Simulation summary

wurtzite ZnO (space group P63mc), Ag on Zn's site next to Sn on Zn's site, charge +1, atom: Sn with 5 O at 1.97 to 2.11 Å, part of the defect by HSE06 ΔSCF on r2SCAN geometries (remark: such values missed their lab check, which had only other elements) → Sn 3d BE shift referenced to the tin-on-zinc defect with charge +2 -1.20 eV
β-Ga2O3 (space group C2/m), Mg on Ga's site next to Sn on Ga's site, charge 0, on the Ga site with 6 O at 1.94 to 2.07 Å, atom: Sn with 6 O at 1.99 to 2.12 Å, part of the defect by HSE06 ΔSCF on r2SCAN geometries (remark: such values missed their lab check, which had only other elements) → Sn 3d BE shift referenced to the tin-on-gallium defect with charge +1 -0.47 eV